Computed values

the first transition state in the aqueous oxidation of the Si-Si bond of SiH(OSiH3)(SiH3)-SiH3 (a cluster model of silicon's native oxide) by HO2⁻ (3 further explicit waters, etchant at 1 mol/L, multistep oxidation; at this point: Si-O forms) was studied in ωB97M-V/SMD//B3LYP-D4, where its Si(central)–Si(leaving) Wiberg index equals 0.96, its IAO charge on the central Si atom equals 0.67 e, its IAO atomic charge on the departing Si atom equals 0.37 e and its forming-bond Si–O Wiberg index equals 0.10.